When the reaction O-H* + Hf(NMe2)4 → O-Hf(NMe2)3* + HNMe2 (Hf(NMe2)4 = tetrakis(dimethylamido)hafnium) at a full inhibitor layer of phenylphosphonic acid (bound by PhPO3H2 + OH* → PC6H5O3* + H* + H2O; 3.3 per nm²), less one molecule per cell, on amorphous HfO2 with 6.7 OH per nm² (1.19 nm² cell) is calculated with ωB97M-V//r²SCAN+rVV10 (remark: not checked against measurements; one patch of a glass that a learned potential made), the transition-state energy referenced to the reactants at infinite separation is -0.73 eV, the activation barrier from the adsorbed state is 0.44 eV, the transition-state energy difference between the inhibited and uninhibited surfaces (inhibited − uninhibited, each at its best site) is 1.40 eV, the reaction energy from the separated reactants to the adsorbed products is -2.03 eV and the ΔE_rxn (separated reactants → separated products) is -2.95 eV.